Calculated properties

## In-Ga-Zn oxide (amorphous, 1:3:2 metal atomic ratio), O atom (bonded to 1 In and 2 Ga; 3.61 Å from the defect) at interstitial H (charge +1; as a hydroxyl; nearest metals Ga at 2.3 Å, Zn at 2.4 Å, Zn at 2.5 Å, Zn at 2.7 Å and Ga at 2.9 Å)
DFT-r2SCAN results
remark: such values missed their lab check; a learned potential made the glass; includes a lasting rearrangement of the glass
nuclear quadrupole coupling constant C_Q of ¹⁷O: 4.99 MHz
asymmetry parameter η of the electric field gradient tensor: 0.53

## (0001) face of alpha-quartz SiO₂ bearing 9.7 fluorine atoms per square nanometer, etch step (*O)SiF3 + CHF3(g) → *OCHF2 + SiF4(g) (CHF3 breaking the last Si-O back bond; once the site has reacted with 1 HF), simulation cell of 1.44 nm²
r²SCAN+rVV10 results
change in supercell dipole along the outward surface normal, from the pre-reaction surface to the post-reaction surface free of gaseous products: -0.02 e Å